DFT results

Within r²SCAN+rVV10//rev-vdW-DF2, Al(Me-amd) adsorbed on Al/Ni-terminated NiAl(110) (Me-amd: N,N'-dimethylacetamidinate) (remark: the same calculation in rev-vdW-DF2 missed its lab check) is found to have a ΔE_f [Al(s), CH4(g), NH3(g), H2(g) reference] of 2.70 eV. Within r²SCAN+rVV10, barium and molybdenum co-doped tetragonal-phase HfO2 (P42/nmc), at 6.25% and 6.25% of cation sites, respectively (stress-free, Hf28Ba2Mo2O64 SQS supercell, one configuration) (remark: the tetragonal cell is distorted, and is tetragonal only on average) is found to have an effective coordination number of O of 3.0 and an average bond length of O of 2.104 Å. Within ωB97M-V//ωB97X-D3(BJ), gaseous TiBr (name: titanium monobromide) is found to have an IE_v of 6.95 eV. Interstitial Mn diffusion in tantalum metal [Im-3m] was studied in optB86b-vdW on r²SCAN geometries (remark: not checked against measurements; a lower path may be missing; activation energies built on it missed their lab check), where its migration energy for three-dimensional diffusion equals 0.25 eV.